DFT results

Crystal	Case	Theory	Pt–Cl distance (bond broken in the reaction) [Å]	Mayer bond order of the Pt–Cl bond broken in the reaction	d(Pt–Si) for the bond formed by the reaction [Å]	Mayer bond order for the platinum–silicon bond established in the course of the reaction	d(Si–Cl) for the bond formed by the reaction [Å]	Mayer bond order for the silicon–chlorine bond established in the course of the reaction
reactant-side complex (gas-phase insertion, PtCl₂(CO)₂ + SiHCl → Pt(SiHCl₂)Cl(CO)₂)	in the singlet electronic state	ωB97X-D3(BJ)	2.33	0.60	3.27	0.08	2.43	0.53